Simulation summary

With r2SCAN meta-GGA, we obtain for C1 Cl1 Gd2 N3 (No. 65) a spacing between the uppermost valence band and the next one of like spin of 0.39 eV.

Calculations on Hf2 Mo1 Ni1 (No. 123) with r2SCAN meta-GGA yield a Bader partial charge averaged over Hf sites of 1.21 e, a Bader partial charge averaged over Mo sites of -1.14 e and a Bader partial charge averaged over Ni sites of -1.27 e.